Relaxed structures from a DFT study of these cases:
- C on O's site with added H near the interface of amorphous HfO2 on amorphous InGaZn4O7
- C on O's site near the interface of amorphous HfO2 on amorphous InGaZn4O7

They can include metastable forms and reference structures, such as a clean host or a free molecule. Learned potentials proposed many of the starting structures, and made any amorphous part.

A periodic cell (CGa11HHf40In11O156Zn44, charge +1), relaxed in r2SCAN:
264
Lattice="11 0 0 0 11 0 0 0 26.5684" pbc="T T T"
O 4.386 8.595 0.134
O 10.965 7.085 0.535
O 2.952 6.459 0.642
In 1.514 2.48 0.833
O 6.774 8.945 0.923
O 9.746 9.456 0.908
Zn 0.191 10.753 1.039
Zn 7.33 7.085 1.075
O 6.181 5.529 1.305
Zn 5.926 1.767 1.395
Zn 2.849 8.343 1.422
O 1.308 4.444 1.461
O 5.177 10.957 1.528
O 1.847 9.921 1.619
In 8.006 10.486 1.553
Zn 4.434 6.016 1.932
O 10.902 1.545 2.005
Zn 3.343 0.028 2.175
Zn 10.207 7.87 2.161
O 7.823 1.403 2.302
O 2.671 1.839 2.462
Zn 5.525 9.144 2.501
O 5.457 3.202 2.577
O 8.922 4.089 2.65
Ga 9.332 2.326 2.721
Zn 6.952 4.356 2.67
O 8.458 7.178 2.748
O 4.237 7.786 2.872
Zn 1.505 5.151 3.201
O 3.492 5.391 3.577
O 0.137 6.492 3.634
O 7.091 9.921 3.588
Zn 1.033 1.829 3.715
In 3.776 3.198 3.704
O 10.224 9.119 4.017
O 4.068 10.519 4.022
In 9.102 5.633 4.104
Zn 8.159 8.501 4.271
Zn 5.852 0.235 4.367
O 1.754 3.514 4.414
O 9.985 1.839 4.457
O 7.118 4.906 4.601
Ga 3.662 7.006 4.576
Zn 10.219 10.92 4.598
O 2.208 8.305 4.665
Ga 0.415 7.898 4.8
O 1.348 0.281 5.018
O 5.088 2.05 5.002
Ga 2.778 10.006 5.151
Zn 6.377 3.398 5.447
O 8.355 7.176 5.658
O 5.075 7.384 5.704
O 10.097 4.854 5.846
Zn 1.086 4.559 5.926
Zn 9.593 2.96 6.071
Zn 6.55 6.151 6.086
O 2.414 6.01 6.207
O 9.014 10.853 6.258
O 6.034 10.847 6.39
O 0.151 7.757 6.625
Ga 1.197 1.08 6.742
Zn 4.717 1.367 6.743
Zn 5.377 8.983 6.748
O 7.748 2.522 6.769
H 9.702 0.118 6.911
O 0.442 2.765 6.924
O 5.344 4.5 6.853
O 3.31 9.486 6.92
Ga 7.52 0.676 7.101
In 9.482 6.407 7.312
O 2.947 1.195 7.421
Zn 3.688 5.236 7.442
Zn 2.095 7.689 7.383
Zn 10.133 9.259 7.446
O 7.598 5.562 7.938
C 0.348 10.734 7.922
In 6.578 3.712 8.425
O 6.331 8.383 8.363
O 5.327 2.005 8.486
Ga 2.846 10.604 8.487
O 1.241 9.61 8.634
Zn 0.631 3.766 8.684
O 10.661 5.433 8.723
O 7.867 0.311 8.828
O 2.598 4.17 8.848
O 3.352 7.038 8.835
O 9.312 8.24 8.847
Zn 3.355 2.421 9.227
Ga 0.251 0.89 9.488
Zn 4.636 8.364 9.481
In 6.804 6.527 9.61
O 4.23 10.269 9.674
O 10.631 2.561 9.829
O 2.119 0.896 9.925
In 7.622 9.423 9.854
Zn 5.621 0.802 9.966
O 5.333 4.994 9.969
Zn 8.33 1.435 10.445
O 7.377 3.197 10.407
In 3.252 5.57 10.404
Ga 10.312 5.917 10.435
In 10.833 9.008 10.42
O 10.165 10.956 10.624
O 8.465 6.132 10.884
O 0.599 7.158 10.891
O 6.052 8.032 10.876
O 4.246 2.125 11
O 6.919 0.063 11.166
Zn 5.614 3.517 11.374
O 8.877 8.913 11.536
In 3.256 10.966 11.58
Zn 8.457 4.288 11.667
O 10.46 4.573 11.715
Zn 10.781 2.621 11.787
O 1.539 9.748 11.88
O 2.326 4.574 12.024
O 3.715 6.916 12.059
Zn 2.049 7.927 12.139
O 9.053 1.688 12.345
Zn 2.802 2.661 12.377
Zn 9.294 10.69 12.351
Zn 8.29 7.391 12.554
Ga 5.152 7.976 12.613
O 4.705 9.773 12.602
O 1.048 1.816 12.96
Zn 6.355 10.83 13.012
Zn 0.548 5.427 13.102
O 5.134 4.06 13.171
O 3.714 0.988 13.419
O 6.549 7.045 13.422
O 8.168 4.149 13.577
Zn 3.46 5.135 13.597
O 1.369 7.101 13.735
Zn 0.991 10.879 13.698
O 6.533 1.66 13.84
Ga 8.261 2.323 13.933
O 9.554 6.662 13.862
O 10.186 9.975 13.905
Zn 6.465 5.118 14.001
Zn 10.729 8.122 14.342
O 7.165 9.612 14.306
O 2.939 3.232 14.38
O 10.914 4.253 14.629
Zn 4.061 10.286 14.61
Hf 4.791 2.271 14.697
O 4.52 8.209 14.688
O 2.17 9.726 14.826
Hf 1.134 2.691 14.982
O 9.328 1.536 15.213
Hf 9.262 5.262 15.332
O 3.09 5.768 15.424
Hf 2.574 7.724 15.386
Hf 8.747 10.322 15.423
Hf 6.516 7.862 15.539
O 0.986 0.854 15.598
O 7.258 5.911 15.625
O 4.732 0.692 16.004
O 5.088 3.789 16.041
O 0.646 7.926 16.132
O 8.475 8.342 16.125
O 8.173 3.754 16.212
O 7.521 0.478 16.555
O 10.262 9.986 16.665
O 1.831 3.316 16.801
Hf 1.322 10.272 16.867
O 5.361 6.582 17.007
O 5.867 9.117 17.01
Hf 3.367 4.662 17.125
O 9.797 6.011 17.105
O 2.918 8.788 17.134
Hf 8.725 2.083 17.24
Hf 6.593 4.73 17.382
Hf 10.136 7.998 17.495
Hf 5.823 0.086 17.664
O 1.937 0.696 18.085
O 10.235 3.512 18.063
Hf 4.457 7.933 18.182
O 10.144 1.025 18.304
O 7.233 2.885 18.338
O 2.953 6.254 18.322
Hf 0.896 2.305 18.508
O 4.872 4.293 18.495
O 0.423 9.319 18.636
O 7.676 5.835 18.738
O 8.773 8.661 18.925
O 7.468 0.293 19.013
O 4.702 9.893 18.963
O 5.079 1.502 19.2
O 2.295 3.815 19.207
Hf 9.563 5.119 19.18
O 0.206 6.753 19.25
Hf 9.322 10.612 19.573
O 5.611 7.42 19.825
Hf 4.173 3.245 20.079
Hf 1.802 5.67 20.085
Hf 7.189 1.999 20.322
Hf 7.646 7.678 20.28
O 8.63 3.64 20.391
Hf 1.085 8.819 20.416
O 0.607 2.006 20.509
O 2.712 7.561 20.643
O 2.387 10.345 20.585
Hf 4.35 10.985 20.56
O 10.921 4.663 20.752
O 8.959 1.124 20.854
O 8.95 6.393 20.944
O 10.848 10.355 21.041
O 5.878 3.422 21.108
O 3.325 1.691 21.17
O 3.543 4.985 21.199
O 8.322 9.516 21.285
O 6.147 0.524 21.44
Hf 9.991 2.744 21.57
Hf 4.675 7.361 21.668
Hf 1.571 0.762 21.842
O 4.702 9.434 21.875
O 10.94 7.958 22.045
O 6.696 7.966 22.154
O 1.384 5.905 22.318
Hf 10.186 5.886 22.473
O 5.726 5.873 22.647
O 7.83 2.522 22.677
Hf 6.585 10.019 22.698
Hf 9.881 9.857 22.846
O 1.685 3.182 22.918
O 10.824 1.131 22.962
Hf 6.516 4.056 22.977
O 1.576 9.698 22.978
Hf 2.904 4.617 23.131
O 10.274 3.926 23.218
O 8.253 5.466 23.446
O 3.562 7.304 23.363
Hf 1.529 7.68 23.446
O 4.596 3.46 23.625
O 8.269 10.864 23.562
O 2.408 0.951 23.757
O 8.837 8.239 23.769
Hf 7.096 7.064 24.086
O 5.704 0.584 24.243
Hf 0.491 2.46 24.499
O 10.953 6.702 24.47
O 6.047 8.88 24.502
Hf 7.741 1.491 24.642
Hf 4.057 1.856 24.847
O 2.452 5.662 24.836
O 10.755 9.674 24.75
Zn 9.103 4.137 24.908
O 7.154 3.555 24.979
Hf 1.827 10.413 24.96
O 9.52 2.076 25.131
O 5.592 6.103 25.258
O 2.13 8.405 25.274
O 2.365 2.911 25.544
Hf 3.904 7.149 25.454
Hf 9.855 8.071 25.627
O 10.95 4.099 25.74
O 3.638 0.005 25.786
O 8.189 6.985 25.9
O 0.826 0.853 26.043
Hf 5.541 10.167 26.057
O 7.264 0.377 26.318
Zn 5.881 4.38 26.262
O 5.066 2.594 26.391
Hf 1.094 5.607 26.39

A periodic cell (CGa11HHf40In11O156Zn44, charge +2, net moment 1 μB), relaxed in r2SCAN:
264
Lattice="11 0 0 0 11 0 0 0 26.5684" pbc="T T T"
O 4.371 8.604 0.134
O 10.953 7.091 0.523
O 2.935 6.472 0.644
In 1.514 2.485 0.839
O 6.758 8.956 0.928
O 9.732 9.462 0.912
Zn 0.169 10.764 1.04
Zn 7.298 7.089 1.069
O 6.153 5.527 1.317
Zn 5.911 1.781 1.422
Zn 2.839 8.354 1.436
O 1.306 4.449 1.46
O 5.169 10.967 1.55
O 1.834 9.935 1.595
In 7.996 10.496 1.561
Zn 4.409 6.026 1.942
O 10.887 1.553 2.017
Zn 10.173 7.865 2.142
Zn 3.325 0.034 2.174
O 7.814 1.417 2.304
O 2.648 1.845 2.48
Zn 5.519 9.147 2.507
O 8.91 4.115 2.63
Ga 9.317 2.353 2.715
O 5.46 3.178 2.659
Zn 6.936 4.362 2.677
O 8.422 7.193 2.74
O 4.229 7.797 2.874
Zn 1.472 5.165 3.201
O 3.458 5.405 3.583
O 0.11 6.525 3.595
O 7.076 9.95 3.593
Zn 1.011 1.845 3.717
In 3.736 3.216 3.724
O 10.174 9.149 4.022
O 4.021 10.552 4.035
In 9.073 5.657 4.093
Zn 5.808 0.262 4.344
Zn 8.125 8.513 4.268
O 1.714 3.532 4.429
O 9.951 1.874 4.468
O 7.113 4.87 4.616
Ga 3.641 7.023 4.586
O 2.19 8.33 4.612
Zn 10.196 10.95 4.556
Ga 0.401 7.929 4.757
O 1.265 0.263 5.064
O 4.993 2.037 5.054
Ga 2.745 10.018 5.166
Zn 6.307 3.378 5.429
O 8.305 7.186 5.64
O 5.083 7.38 5.683
O 10.079 4.931 5.829
Zn 1.072 4.629 5.945
Zn 9.555 3.059 6.058
Zn 6.54 6.13 6.078
O 2.434 6.035 6.224
O 9.289 0.074 6.424
O 6.08 10.846 6.356
O 0.175 7.758 6.575
Ga 1.002 1.205 6.702
Zn 4.581 1.264 6.744
Zn 5.418 8.973 6.714
O 7.729 2.531 6.761
O 0.423 2.93 6.949
O 5.327 4.486 6.859
O 3.334 9.445 6.894
Ga 7.56 0.687 7.056
C 10.301 0.264 7.348
In 9.461 6.503 7.298
O 2.729 1.042 7.365
Zn 3.681 5.217 7.468
Zn 2.143 7.64 7.462
Zn 10.701 9.299 7.618
O 7.594 5.547 7.924
H 9.919 0.654 8.292
O 6.386 8.37 8.335
In 6.551 3.673 8.403
O 5.224 1.97 8.451
Ga 2.734 10.46 8.473
O 10.638 5.457 8.705
O 1.362 9.208 8.732
O 7.702 0.321 8.818
Zn 0.569 3.742 8.775
O 3.482 6.932 8.835
O 9.451 8.342 8.795
O 2.573 4.124 8.879
Zn 3.374 2.391 9.214
Zn 4.67 8.359 9.44
In 6.729 6.484 9.568
O 4.258 10.249 9.586
Zn 5.791 0.642 9.757
O 2.191 0.785 9.843
In 7.718 9.356 9.805
O 10.651 2.548 9.995
O 5.335 4.91 9.996
Zn 8.436 1.447 10.423
O 7.379 3.145 10.377
In 3.261 5.522 10.42
Ga 10.276 5.973 10.396
In 10.948 8.976 10.432
O 10.191 10.92 10.498
Ga 0.577 1.083 10.577
O 8.421 6.175 10.823
O 6.068 8.014 10.849
O 4.197 2.09 11.019
O 0.615 7.106 10.973
O 7.015 0.021 11.163
Zn 5.609 3.416 11.379
O 8.95 8.869 11.503
In 3.445 10.972 11.54
Zn 8.34 4.364 11.616
O 10.36 4.709 11.748
O 1.635 9.792 11.837
O 2.278 4.58 12.035
Zn 10.585 2.886 12.087
O 3.741 6.881 12.075
Zn 2.117 7.956 12.137
Zn 2.775 2.662 12.345
Zn 9.261 10.643 12.301
O 1.042 1.596 12.387
O 9.063 1.648 12.395
Zn 8.31 7.38 12.539
Ga 5.194 7.941 12.583
O 4.779 9.743 12.599
Zn 6.416 10.809 12.996
Zn 0.558 5.528 13.056
O 5.101 4.02 13.172
O 3.712 0.945 13.433
O 6.577 7.019 13.409
O 8.12 4.13 13.528
Zn 3.447 5.128 13.582
Zn 1.052 10.847 13.64
O 1.401 7.152 13.727
O 6.514 1.634 13.849
O 9.57 6.67 13.864
O 10.206 9.979 13.866
Ga 8.227 2.316 13.966
Zn 6.426 5.1 14.006
O 2.848 3.163 14.313
Zn 10.746 8.137 14.346
O 7.205 9.587 14.3
O 10.869 4.174 14.485
Zn 4.092 10.264 14.603
Hf 4.767 2.247 14.69
O 4.555 8.199 14.688
O 2.199 9.701 14.806
O 9.328 1.529 15.225
Hf 1.147 2.776 15.164
Hf 9.251 5.249 15.294
O 1.038 0.861 15.414
O 3.055 5.735 15.404
Hf 2.609 7.717 15.384
Hf 8.786 10.313 15.419
Hf 6.546 7.87 15.53
O 7.261 5.907 15.616
O 4.734 0.683 16.011
O 5.052 3.782 16.023
O 0.677 7.919 16.122
O 8.508 8.349 16.133
O 8.159 3.725 16.165
O 7.537 0.442 16.56
O 10.319 9.999 16.649
Hf 1.354 10.274 16.812
O 1.834 3.399 16.863
O 9.814 5.996 17.041
O 5.304 6.542 16.989
O 5.896 9.094 17.025
O 2.954 8.813 17.108
Hf 8.716 2.066 17.235
Hf 3.409 4.749 17.171
Hf 6.597 4.713 17.364
Hf 10.185 7.976 17.499
Hf 5.823 0.081 17.669
O 1.88 0.762 17.993
O 10.242 3.507 18.018
Hf 4.472 7.945 18.18
O 10.117 1.029 18.335
O 7.221 2.879 18.311
O 2.956 6.31 18.362
O 4.888 4.304 18.509
Hf 0.855 2.323 18.589
O 0.535 9.267 18.595
O 7.686 5.825 18.685
O 8.823 8.662 18.935
O 7.438 0.298 19.025
O 4.69 9.91 18.962
O 5.074 1.52 19.206
O 2.282 3.844 19.245
Hf 9.558 5.121 19.162
O 0.161 6.693 19.195
Hf 9.28 10.623 19.602
O 5.615 7.431 19.826
Hf 4.164 3.27 20.099
Hf 1.76 5.68 20.13
Hf 7.167 2.015 20.317
Hf 7.649 7.707 20.291
O 8.627 3.627 20.356
Hf 1.101 8.884 20.426
O 0.57 2.016 20.546
Hf 4.352 0.011 20.567
O 2.379 10.408 20.591
O 2.668 7.574 20.707
O 10.895 4.67 20.762
O 8.92 1.127 20.882
O 8.918 6.387 20.938
O 10.823 10.375 21.031
O 5.876 3.44 21.119
O 3.322 1.724 21.175
O 3.532 4.999 21.227
O 8.296 9.527 21.282
O 6.134 0.553 21.46
Hf 9.937 2.756 21.608
Hf 4.67 7.361 21.675
Hf 1.571 0.806 21.887
O 4.697 9.445 21.864
O 10.936 7.957 22.021
O 6.686 7.977 22.161
O 1.364 5.885 22.331
Hf 10.158 5.91 22.488
O 7.849 2.562 22.684
O 5.724 5.884 22.658
Hf 6.574 10.03 22.705
O 1.66 3.137 22.911
Hf 9.891 9.871 22.862
O 10.809 1.131 22.993
Hf 6.499 4.069 22.994
O 1.519 9.719 22.972
Hf 2.87 4.586 23.147
O 10.262 3.946 23.237
O 3.567 7.329 23.371
Hf 1.532 7.685 23.421
O 8.24 5.478 23.461
O 4.579 3.465 23.636
O 8.263 10.878 23.559
O 2.45 0.927 23.765
O 8.841 8.244 23.757
Hf 7.083 7.082 24.094
O 5.694 0.605 24.26
Hf 0.454 2.479 24.527
O 10.95 6.723 24.455
O 6.048 8.904 24.507
Hf 7.728 1.492 24.656
O 2.441 5.668 24.831
O 10.735 9.703 24.771
Hf 4.054 1.862 24.873
Zn 9.076 4.157 24.925
O 7.129 3.555 24.988
Hf 1.817 10.421 24.974
O 9.498 2.092 25.159
O 5.585 6.119 25.266
O 2.118 8.415 25.255
O 2.342 2.931 25.533
Hf 3.888 7.156 25.458
Hf 9.849 8.083 25.624
O 3.626 0.021 25.82
O 10.922 4.12 25.75
O 8.177 7.006 25.902
O 0.816 0.873 26.048
Hf 5.529 10.175 26.074
O 7.256 0.383 26.325
Zn 5.862 4.392 26.268
O 5.038 2.614 26.432
Hf 1.087 5.615 26.392

A periodic cell (CGa11HHf40In11O156Zn44, charge +2, net moment 1 μB), relaxed in r2SCAN:
264
Lattice="11 0 0 0 11 0 0 0 26.5684" pbc="T T T"
O 4.357 8.604 0.135
O 2.928 6.458 0.634
O 10.95 7.121 0.572
In 1.523 2.493 0.797
O 6.746 8.934 0.909
O 9.691 9.503 0.892
Zn 0.148 10.775 1.011
Zn 7.322 7.081 1.091
Zn 5.885 1.796 1.441
O 1.294 4.447 1.407
O 6.19 5.502 1.375
Zn 2.8 8.335 1.405
O 5.176 10.966 1.541
O 1.803 9.919 1.56
In 7.941 10.5 1.564
Zn 4.418 6.019 1.914
O 10.903 1.551 2.017
Zn 3.314 0.005 2.103
O 7.813 1.453 2.243
Zn 10.165 7.986 2.161
O 2.633 1.816 2.435
Zn 5.498 9.108 2.475
O 8.969 4.125 2.633
Ga 9.335 2.339 2.658
Zn 7.01 4.314 2.691
O 5.513 3.167 2.766
O 8.432 7.246 2.769
O 4.195 7.772 2.864
Zn 1.489 5.166 3.121
O 3.463 5.365 3.547
O 7.013 9.933 3.567
Zn 0.981 1.787 3.716
In 3.683 3.178 3.665
O 0.158 6.481 3.69
In 9.149 5.727 4.047
O 10.237 9.152 3.955
O 3.946 10.514 3.984
Zn 5.721 0.166 4.384
O 1.66 3.506 4.359
Zn 8.155 8.635 4.4
O 9.842 1.881 4.476
Ga 3.638 6.981 4.566
O 2.191 8.306 4.667
Zn 10.03 10.948 4.693
O 7.371 4.595 4.779
Ga 0.393 7.953 4.794
O 4.845 1.969 5.029
O 1.225 0.274 5.109
Ga 2.721 10.007 5.167
Zn 6.076 3.342 5.388
Zn 8.845 3.242 5.534
O 8.338 7.122 5.623
O 5.099 7.296 5.667
Zn 1.069 4.707 5.771
O 10.084 4.777 5.853
O 8.744 10.389 6.04
O 2.44 6.02 6.145
Zn 6.593 6.074 6.108
O 5.909 10.765 6.397
O 0.113 7.827 6.622
O 7.551 2.359 6.717
H 10.75 3.046 6.722
Ga 1.164 1.067 6.798
Zn 4.713 1.306 6.804
Zn 5.324 8.874 6.778
O 5.335 4.506 6.85
O 3.253 9.43 6.928
Ga 7.561 0.464 6.953
O 0.658 2.862 7.009
In 9.498 6.446 7.297
Zn 2.059 7.658 7.324
Zn 9.864 9.447 7.317
O 2.901 1.114 7.398
Zn 3.725 5.34 7.465
O 7.638 5.505 7.926
C 0.328 10.603 7.947
In 6.597 3.651 8.385
O 6.239 8.287 8.397
O 5.231 2.03 8.532
Ga 2.936 10.573 8.487
O 1.217 9.72 8.611
O 10.692 5.5 8.713
O 3.349 6.987 8.727
O 7.686 0.256 8.763
Zn 0.749 3.918 8.826
O 9.263 8.291 8.792
O 2.664 4.2 8.904
Zn 3.409 2.463 9.298
Ga 0.389 0.963 9.579
In 6.817 6.5 9.586
Zn 4.584 8.275 9.676
O 4.276 10.236 9.694
Zn 5.747 0.695 9.811
O 10.738 2.619 9.822
O 2.2 0.906 9.892
In 7.588 9.386 9.855
O 5.364 4.983 9.997
In 10.739 9.008 10.327
O 10.113 0.004 10.447
Zn 8.34 1.393 10.421
O 7.413 3.165 10.372
In 3.304 5.616 10.421
Ga 10.328 5.965 10.434
O 0.605 7.231 10.832
O 8.493 6.14 10.863
O 6.238 8.041 10.927
O 4.212 2.151 11.088
O 6.966 0.076 11.166
Zn 5.643 3.479 11.38
O 3.752 7.383 11.548
O 8.935 8.954 11.53
In 3.347 0.028 11.608
Zn 8.485 4.296 11.623
O 10.528 4.617 11.692
Zn 10.776 2.68 11.819
O 1.531 9.907 11.845
O 2.45 4.723 12.129
Zn 2.013 8.065 12.069
O 9.1 1.682 12.33
Zn 9.383 10.713 12.328
Zn 2.812 2.719 12.412
Zn 8.29 7.42 12.529
Ga 5.188 8.033 12.61
O 4.793 9.842 12.618
O 1.072 1.872 12.945
Zn 6.441 10.854 13.026
Zn 0.628 5.452 13.1
O 5.168 4.05 13.192
O 6.559 7.037 13.404
O 3.721 0.989 13.483
O 8.209 4.145 13.526
O 1.45 7.151 13.651
Zn 1.042 10.9 13.689
Zn 3.514 5.01 13.799
O 9.575 6.68 13.83
O 6.575 1.667 13.86
Ga 8.302 2.329 13.933
O 10.224 9.988 13.901
Zn 6.514 5.12 13.97
Zn 10.761 8.125 14.309
O 7.219 9.598 14.304
O 2.946 3.196 14.419
O 10.945 4.275 14.598
O 4.534 8.158 14.597
Zn 4.092 10.287 14.61
Hf 4.823 2.247 14.729
O 2.205 9.731 14.817
Hf 1.123 2.685 15.009
O 9.376 1.544 15.207
Hf 9.283 5.272 15.302
Hf 2.592 7.726 15.352
Hf 8.798 10.299 15.444
O 3.053 5.762 15.499
Hf 6.556 7.859 15.528
O 1.004 0.837 15.587
O 7.276 5.907 15.603
O 4.767 0.68 16.023
O 5.062 3.79 16.06
O 0.663 7.876 16.083
O 8.503 8.33 16.134
O 8.182 3.748 16.169
O 7.571 0.454 16.573
O 10.317 9.953 16.687
O 1.816 3.307 16.816
Hf 1.367 10.256 16.866
O 5.382 6.582 16.993
O 5.877 9.112 16.988
O 9.801 5.988 17.077
O 2.962 8.771 17.089
Hf 8.746 2.093 17.225
Hf 3.348 4.657 17.207
Hf 6.597 4.725 17.361
Hf 10.2 7.956 17.51
Hf 5.847 0.071 17.677
O 1.943 0.687 18.089
O 10.234 3.494 18.053
Hf 4.48 7.924 18.172
O 10.138 1.004 18.311
O 7.243 2.874 18.314
O 2.976 6.274 18.391
Hf 0.888 2.285 18.521
O 4.891 4.301 18.515
O 0.566 9.217 18.613
O 7.682 5.832 18.718
O 8.834 8.643 18.939
O 7.441 0.269 19.043
O 4.701 9.892 18.961
O 5.095 1.508 19.212
O 2.301 3.829 19.196
Hf 9.563 5.107 19.17
O 0.172 6.666 19.205
Hf 9.29 10.614 19.591
O 5.606 7.411 19.833
Hf 4.178 3.253 20.098
Hf 1.775 5.664 20.123
Hf 7.178 2.005 20.32
Hf 7.651 7.667 20.271
O 8.623 3.627 20.384
O 0.591 2.006 20.51
Hf 1.111 8.867 20.457
O 2.4 10.378 20.639
Hf 4.364 10.996 20.568
O 2.665 7.541 20.743
O 10.903 4.653 20.772
O 8.938 1.127 20.868
O 8.93 6.371 20.95
O 10.824 10.358 21.028
O 5.883 3.435 21.119
O 3.335 1.711 21.167
O 3.508 4.94 21.252
O 8.301 9.51 21.283
O 6.146 0.537 21.466
Hf 9.974 2.748 21.576
Hf 4.678 7.349 21.689
Hf 1.581 0.815 21.88
O 4.73 9.423 21.852
O 10.935 7.926 22.039
O 6.708 7.934 22.155
O 1.36 5.853 22.355
Hf 10.159 5.889 22.488
O 7.828 2.535 22.697
O 5.701 5.872 22.705
Hf 6.614 9.99 22.671
O 1.622 3.069 22.87
Hf 9.914 9.858 22.869
O 10.81 1.107 22.995
Hf 6.488 4.049 22.998
O 1.472 9.693 22.986
O 10.247 3.921 23.235
Hf 2.832 4.519 23.157
O 3.579 7.383 23.388
Hf 1.539 7.656 23.434
O 8.236 5.462 23.471
O 4.567 3.441 23.635
O 8.272 10.862 23.556
O 2.504 0.876 23.744
O 8.842 8.238 23.779
Hf 7.09 7.069 24.111
O 5.68 0.618 24.285
Hf 0.408 2.479 24.518
O 10.953 6.718 24.497
O 6.054 8.896 24.493
Hf 7.722 1.474 24.637
O 2.437 5.681 24.808
O 10.723 9.718 24.799
Hf 4.054 1.845 24.883
Zn 9.048 4.155 24.929
O 7.102 3.537 25
Hf 1.811 10.411 24.969
O 9.479 2.093 25.182
O 5.595 6.122 25.317
O 2.1 8.407 25.273
O 2.318 2.947 25.464
Hf 3.894 7.155 25.453
Hf 9.841 8.094 25.645
O 10.901 4.138 25.74
O 3.611 0.025 25.853
O 8.186 6.985 25.919
O 0.816 0.888 26.035
Hf 5.526 10.17 26.057
O 7.247 0.362 26.309
Zn 5.857 4.389 26.285
Hf 1.057 5.651 26.355
O 4.975 2.644 26.486
